formula & symmetry & system & functional & result \\
\hline
ordered Hf$_{0.25}$Ti$_{0.75}$O$_{2}$ & #21 & N-on-O substitution (N$_{O}$) (site 1 of 3), substitution level 1/24 & PBEsol & total spin magnetic moment of the cell 1 Bohr magnetons; max. atomic spin moment m$_{s}$ 0.474 Bohr magnetons \\
Zn$_{3}$O$_{2}$S & #44 & - & HSE06@PBE & theoretical direct band gap 1.631 eV \\
BN & #187 & - & vdW-DF-cx & electron band mass 0.85 m0 \\
cubic CsO$_{4}$Cl & - & neutral missing O atom (V$_{O}$), 24-site supercell & PBE & mean radial shift ⟨Δr⟩ of the defect's first neighbours (negative if inward) -0.545 Å; largest displacement of a host atom 0.545 Å \\